Simulation summary

Sc₂K₂As₂O (I4/mmm, no. 139), neutral native arsenic interstitial, 35-atom cell, from the pure elements by GGA-PBEsol -> defect formation energy 1.8 eV
MoCu₂Te₄ (I-4, no. 82), neutral vacancy on the tellurium sublattice, 35-atom cell, from the pure elements by r²SCAN+rVV10 -> defect formation energy 2.9 eV
WTa₄C₂N₃ (P3m1, no. 156), neutral antisite nitrogen on the carbon sublattice (next to 6 Ta), 40-atom cell, from the pure elements by r²SCAN -> defect formation energy -2.0 eV
ScSbSeTe₂ (C2/m, no. 12), neutral vacancy on the tellurium sublattice (next to 3 Sb), 30-atom cell, from the pure elements by DFT-LDA (remark: doubtful: it includes the strain energy of another functional's geometry) -> defect formation energy 1.5 eV
Sc₄C₂SbP (P-6m2, no. 187), neutral native antimony interstitial, 32-atom cell, from the pure elements by DFT-LDA (remark: doubtful: it includes the strain energy of another functional's geometry) -> defect formation energy 0.6 eV
Pd₄CaSr₂Sb₃ (P-4m2, no. 115), neutral vacancy on the palladium sublattice (site 3 of 3), 30-atom cell, from the pure elements by PET-OMat-S (machine-learned potential) -> defect formation energy 1.0 eV
Sn₃Pd₄ScBa₂ (P-4m2, no. 115), neutral antisite scandium on the palladium sublattice (site 3 of 3), 30-atom cell, from the pure elements by GGA-PBEsol -> defect formation energy 2.1 eV
Cd₈S₃Se₃Te₂ (Pm, no. 6), neutral interstitial hydrogen atom, 32-atom cell, from the pure elements by GGA-PBEsol (remark: doubtful: the cell, or its vacuum, may be too small for this result) -> defect formation energy 1.5 eV
GaCr₃Zn₂Se₈ (R-3m, no. 166), neutral antisite gallium on the chromium sublattice, 28-atom cell, from the pure elements by GGA-PBEsol (remark: not the ground state) -> defect formation energy 0.1 eV
Ga₆NP₅ (P3m1, no. 156), neutral vacancy on the phosphorus sublattice (site 3 of 5), 48-atom cell, from the pure elements by PBEsol+D3(BJ) (remark: doubtful: it includes the strain energy of another functional's geometry) -> defect formation energy 3.0 eV
Zn₈IrMg₃ (Cm, no. 8), neutral vacancy on the zinc sublattice (site 2 of 4), 36-atom cell, from the pure elements by GGA-PBEsol -> defect formation energy 0.8 eV
SnIn₄Zn₃Ba₂ (P-4m2, no. 115), neutral antisite zinc on the indium sublattice (site 2 of 3), 30-atom cell, from the pure elements by MACE-MPA-0 (machine-learned potential) -> defect formation energy 0.4 eV
NbTi₅CN₅ (P3m1, no. 156), neutral antisite nitrogen on the carbon sublattice, 48-atom cell, from the pure elements by MACE-MPA-0 (machine-learned potential) -> defect formation energy -1.7 eV
ZnPd₄Sc₅ (P4/mmm, no. 123), neutral antisite scandium on the zinc sublattice, 40-atom cell, from the pure elements by r²SCAN+SOC (remark: doubtful: it includes the strain energy of another functional's geometry) -> defect formation energy 1.8 eV
SnCs₂Sb₂ (C2/c, no. 15), neutral vacancy on the antimony sublattice, 30-atom cell, from the pure elements by r²SCAN+D3(BJ) (remark: doubtful: it includes the strain energy of another functional's geometry) -> defect formation energy 1.2 eV
Ga₅In₃Se₅S₃ (P3m1, no. 156), neutral vacancy on the selenium sublattice (site 1 of 5), 64-atom cell, from the pure elements by HSE06+D3(BJ) (remark: doubtful: it includes the strain energy of another functional's geometry) -> defect formation energy 3.6 eV